{"compound": "triclinic CuS₄TaTc₂", "space_group": "#2", "system": "ion: Cu, by: vacancy, directions: 3", "method": "r2SCAN (on a learned potential's structures, which DFT didn't relax again where its forces were small, with any size correction from that potential's own relaxations)", "copper vacancy migration energy for three-dimensional diffusion [eV]": 0.53}